{"formula": "sapphire (aluminum(III) oxide)", "case": "hafnium dopant on an aluminum site, q = +1, defect density 1×10²⁰ cm⁻³, without phonon-carrier scattering", "xc": "r²SCAN + T-matrix and Boltzmann transport", "remark": "this method missed its lab check on dopants that give free carriers; the defect's scattering is probably a little low", "average phonon-defect scattering rate at 2 THz due to force-constant changes only [ns⁻¹]": 0.30, "average phonon-defect scattering rate at 3 THz due to force-constant changes only [ns⁻¹]": 1.7, "average phonon-defect scattering rate at 4 THz due to force-constant changes only [ns⁻¹]": 6.4, "average phonon-defect scattering rate at 6 THz due to force-constant changes only [ns⁻¹]": 75, "average phonon-defect scattering rate at 8 THz due to force-constant changes only [ns⁻¹]": 110, "average phonon-defect scattering rate at 12 THz due to force-constant changes only [ns⁻¹]": 120}
{"formula": "3C-SiC", "sg": "F-43m", "case": "Mo on Si's site, neutral, 2 unpaired electrons, 1e20 defects/cm³", "xc": "PBEsol (partly with r²SCAN force constants) + T-matrix and Boltzmann transport", "remark": "the same calculation in r2SCAN missed its lab check; leaves out scattering by the defect's spin or reorientation; from a small supercell, whose images affect the defect strongly", "average phonon-defect scattering rate at 2 THz due to force-constant changes only [ns⁻¹]": 0.14, "average phonon-defect scattering rate at 3 THz due to force-constant changes only [ns⁻¹]": 0.82, "average phonon-defect scattering rate at 4 THz due to force-constant changes only [ns⁻¹]": 3.5, "average phonon-defect scattering rate at 6 THz due to force-constant changes only [ns⁻¹]": 140, "average phonon-defect scattering rate at 8 THz due to force-constant changes only [ns⁻¹]": 110, "average phonon-defect scattering rate at 12 THz due to force-constant changes only [ns⁻¹]": 57}
{"formula": "wurtzite AlN", "sg": "P63mc", "case": "Mn on Al's site, charge -1, 5 unpaired electrons, no free-carrier scattering, 1e20 defects/cm³", "xc": "r²SCAN + T-matrix and Boltzmann transport", "remark": "this method missed its lab check on dopants that give free carriers; the defect's scattering is probably a little low; leaves out scattering by the defect's spin or reorientation", "average phonon-defect scattering rate at 2 THz due to force-constant changes only [ns⁻¹]": 0.17, "average phonon-defect scattering rate at 3 THz due to force-constant changes only [ns⁻¹]": 0.91, "average phonon-defect scattering rate at 4 THz due to force-constant changes only [ns⁻¹]": 3.5, "average phonon-defect scattering rate at 6 THz due to force-constant changes only [ns⁻¹]": 70, "average phonon-defect scattering rate at 8 THz due to force-constant changes only [ns⁻¹]": 80, "average phonon-defect scattering rate at 12 THz due to force-constant changes only [ns⁻¹]": 67}
{"formula": "wurtzite GaN", "sg": "P63mc", "case": "Sn on Ga's site, charge +1, no free-carrier scattering, 1e20 defects/cm³", "xc": "HSE06 (partly with r²SCAN force constants) + T-matrix and Boltzmann transport", "remark": "the same calculation in r2SCAN missed its lab check on dopants that give free carriers; the defect's scattering is probably a little low", "average phonon-defect scattering rate at 1 THz due to force-constant changes only [ns⁻¹]": 0.0046, "average phonon-defect scattering rate at 1.5 THz due to force-constant changes only [ns⁻¹]": 0.029, "average phonon-defect scattering rate at 2 THz due to force-constant changes only [ns⁻¹]": 0.11, "average phonon-defect scattering rate at 3 THz due to force-constant changes only [ns⁻¹]": 0.72, "average phonon-defect scattering rate at 4 THz due to force-constant changes only [ns⁻¹]": 5.5, "average phonon-defect scattering rate at 6 THz due to force-constant changes only [ns⁻¹]": 10}